Simulation summary

compound	space group	system	method	result
Ba2Ga3Si	Fmmm, no. 69	-	GAM	density of states within about 0.4 eV of the Fermi level 0.569 states/eV per atom
RuV11	C2/m, no. 12	Ta substituting for vanadium (site 3 of 5), 1 in 22	DFT (PBEsol)	lattice constant a 7.290 Å; lattice constant b 12.57 Å; lattice constant c 4.212 Å; mean distance from the doped site to its 8 nearest neighbours 2.631 Å; change in volume per atom 1.648 %
Ba2CaMoO6	C2/m, no. 12	-	DFT (PBEsol)	calculated band gap 2.25 eV
La4PAsSb2	P2/m	-	r2SCAN meta-GGA	lattice constant a 7.750 Å; lattice constant b 4.474 Å; lattice constant c 7.812 Å
PbCdSn2Se4	P-1	Sb substituting for Pb, 1 in 4	PET-OMAD-S (machine-learned potential)	substitution energy 0.79 eV
CdSnO3	R3c	-	mTASK	electron effective mass 0.21 electron masses
CoTeY3	P21/m, no. 11	-	PET-OMat-S (machine-learned potential)	lowest optical phonon at the zone centre (negative if imaginary) 64.97 cm⁻¹
GeHg2O6Si	R-3, no. 148	-	DFT (PBEsol)	volume 10.2 Å³ per atom
S2Se6Sn3Ti	-	Te substituting for S (next to 2 Sn and 1 Ti) in a sheet, 12.5% Te	DFT (PBEsol)	work function 5.76 eV
HfN5Ti5	C2/m, no. 12	-	PBEsol+DMFT	largest lasting moment of a d shell in the paramagnet 0.139 μB; largest instantaneous moment of a d shell 1.512 μB
CaMgSn	P4/nmm, no. 129	As substituting for Sn, 1 in 8	PBEsol+D3	calculated gap between filled and empty levels 0.000 eV
Ge2SnYb2	P4/mbm, no. 127	Zn substituting for Ge, 1 in 12	SevenNet-l3i5 (machine-learned potential)	substitution energy 0.37 eV
Fe3Ir	R-3m, no. 166	-	DFT (PBEsol)	elastic constant C12 160.8 GPa; elastic constant C13 122.4 GPa; elastic constant C33 430.5 GPa; elastic constant C44 81.06 GPa; largest spin moment on one atom 2.666 μB; Poisson's ratio (Hill average) 0.318
Ga2IrZr	Cmcm, no. 63	(010) face, 9.7 Å film	DFT (PBEsol)	surface energy 1.73 J/m²
In2PbTe4Th	P2/m, no. 10	Tl substituting for In (site 1 of 2), 1 in 8	DFT (PBEsol)	substitution energy -0.34 eV
Pb5S2SnTe4	Pm, no. 6	-	HSE06 hybrid DFT	calculated widest gap near the Fermi level 0.853 eV; calculated gap between filled and empty levels 0.853 eV